{"formula": "bare Ru(0001)", "case": "reaction [C3H8N]* + HfCp(NMe2)3 → NMe2* + [C3H8N]Hf(C5H5)(NMe2)2* (HfCp(NMe2)3 = (cyclopentadienyl)tris(dimethylamido)hafnium) at a full inhibitor layer of trimethylamine (bound by NMe3 → C3H8N* + ½ H2; 3.2 per nm²), less one molecule per cell,, 1.57 nm² cell", "xc": "rev-vdW-DF2//r2SCAN+rVV10", "remark": "not checked against measurements; a product has no bond to the surface, and might desorb", "reaction energy (from the separated reactants to the adsorbed products) [eV]": 0.06}